Computed values

At the PBE0-D3(BJ) level, the gas-phase reaction Si(iPr)(OMe)3 → SiH(OMe)3 + propene shows an absolute wavenumber of the transition state's imaginary normal mode of 617 cm-1, a length of the C-H bond being cleaved at the first-order saddle point of 1.743 angstrom, a length of the Si-C bond being cleaved at the first-order saddle point of 2.159 angstrom and a length of the incipient Si-H bond at the first-order saddle point of 1.594 angstrom. At the PBE0-D3(BJ) level, the gas-phase reaction SeBr2 + NH3 → SeBr(NH2) + HBr shows an absolute wavenumber of the transition state's imaginary normal mode of 458 cm-1, a length of the N-H bond being cleaved at the first-order saddle point of 1.398 angstrom, a length of the Se-Br bond being cleaved at the first-order saddle point of 3.246 angstrom, a length of the incipient Br-H bond at the first-order saddle point of 1.605 angstrom and a length of the incipient Se-N bond at the first-order saddle point of 1.867 angstrom. At the PBE0-D3(BJ) level, the gas-phase reaction NiHF → Ni + HF shows an absolute wavenumber of the transition state's imaginary normal mode of 1174 cm-1, a length of the Ni-H bond being cleaved at the first-order saddle point of 1.512 angstrom, a length of the Ni-F bond being cleaved at the first-order saddle point of 1.902 angstrom and a length of the incipient F-H bond at the first-order saddle point of 1.379 angstrom. At the PBE0-D3(BJ) level, the gas-phase reaction Ga(Me-amd)3 + H2O → Ga(OH)(Me-amd)2 + HMe-amd (Me-amd: N,N'-dimethylacetamidinato) shows an absolute wavenumber of the transition state's imaginary normal mode of 465 cm-1, a length of the O-H bond being cleaved at the first-order saddle point of 1.132 angstrom, a length of the Ga-N bond being cleaved at the first-order saddle point of 3.060 angstrom, a length of the incipient N-H bond at the first-order saddle point of 1.360 angstrom and a length of the incipient Ga-O bond at the first-order saddle point of 1.930 angstrom.